{"formula": "SnCaO3", "sg": "Pnma", "xc": "DFT-r2SCAN", "ε_∞": 3.94, "lowest optical phonon frequency [cm^-1]": 103, "highest optical phonon frequency for q → 0 including the nonanalytic term [cm^-1]": 726}
{"formula": "TiBa3O5", "sg": "I4/mcm", "xc": "DFT-r2SCAN", "density [g cm⁻³]": 5.64, "decomposition energy ΔE_d (compound minus competing phases) [meV atom⁻¹]": -7, "cohesive energy [eV/atom]": 5.95}
{"formula": "Fe2GeO4", "sg": "Fd-3m", "xc": "DFT-HSE06", "calculated minimum direct band gap [eV]": 2.45, "measured": "optical gap 2.3 eV (spinel, single crystal, approximate, optical absorption edge)"}
{"formula": "Li2MoO4", "sg": "R-3", "xc": "harmonic phonons in HSE06 (as a correction to r²SCAN's)", "HSE06 rms displacement of O along one axis at 298 K [Å]": 0.119, "average O phonon frequency (HSE06) [cm^-1]": 448}